First-principles data

diamond-cubic Ge, substitutional Nb impurity (NbGe) | r2SCAN | displacement of the Nb atom from the lattice site (charge 0): 0.24 Å | displacement of the Nb atom from the lattice site (charge -1): 0.11 Å